First-principles data

With LC-ωPBE-D3(BJ)/SMD//B3LYP-D4, we obtain for the wet-etch reaction in which aqueous F⁻ breaks the Ge-H bond of a GeH(SiH3)2-H cluster modeling SiGe (microsolvated by 3 extra waters, 1 mol/L etchant, direct reaction without forming an adduct, not the most favorable path found) (remark: this method missed its lab check; ωB97M-V's barriers for Ge and SiGe are far above those from measured etch rates) a Gibbs free energy barrier at 25 °C (largest rise from the reactants or any preceding minimum) of 195.0 kJ mol⁻¹.

Calculations on an O atom (bonded to 3 Ga; 3.73 Å from the defect) at interstitial H (charge -1; as a hydroxyl; nearest metals Ga at 2.4 Å, Ga at 2.5 Å, In at 2.7 Å, In at 2.7 Å and Ga at 2.7 Å) in a-In-Ga-O (cation ratio In:Ga = 1:1) with LAK on r²SCAN geometries (remark: such values missed their lab check; a learned potential made the glass; metals trap two of the electrons, and in HSE06 such forms are almost never as stable as charge +1; includes a lasting rearrangement of the glass) yield a ¹⁷O quadrupolar coupling constant C_Q of 5.15 MHz.

With RPBE//rev-vdW-DF2, we obtain for the reaction Ta((CH3)3CN)(N(CH3)2)* → Ta((CH3)3CN)* + N(CH3)2* on Al-terminated Al3Ta(110) (remark: an earlier saddle may be higher) an activation energy from the adsorbed reactant of 1.13 eV.

Calculations on tris(acetylacetonato)ruthenium adsorbed on AlN(0001) with a mixed 3:1 NH2:NH3 termination, one group on every top Al atom (lateral cell area: 1.00 nm²) with transition-state theory on rev-vdW-DF2//r²SCAN+rVV10 (remark: not checked against measurements; crowded by its periodic images; the polar slab has an unscreened field) yield a log10 of the rate constant for non-dissociative desorption in s⁻¹ at 150 °C of 12.6.